DFT results

Task: estimate the PBE0-D3(BJ)//ωB97X-D3(BJ) result for Ru(CO)4 + PH3 → RuH(PH2)(CO)4 (gas phase, oxidative addition) (remark: the same calculation in ωB97M-V missed its lab check on transition metals' reaction enthalpies).
Answer: reaction enthalpy at 298 K -116.0 kJ/mol

Task: estimate the r2SCAN on HSE06 geometries result for the complex formed by Mg on the B site and a N monovacancy (MgB–VN) in zinc-blende boron nitride (charge +1, spin 1/2, about C3v symmetry, nucleus: B with 4 N at 1.54 to 1.61 Å, 2.37 Å from the atom with the most spin, mean of 6 alike).
Answer: quadrupole coupling eQVzz/h of ¹¹B 0.81 MHz and net spin on the atom (in its Voronoi cell) 0.007 electrons